According to SCAN+rVV10, tetragonal AlPo$_{2}$Tl in I4/mcm (remark: doubtful: it includes the strain energy of another functional's geometry) has a ΔH$_{f}$ of -0.21 eV/atom. At the HSE06 level, substitutional scandium on the hafnium site (Sc$_\text{Hf}$) (6-fold site) in orthorhombic Ga$_{2}$Hf$_{5}$Ir in Fmmm (substitution level 1/20) shows an average DOS within approximately ±0.4 eV of the Fermi level of 0.774 states/eV per atom.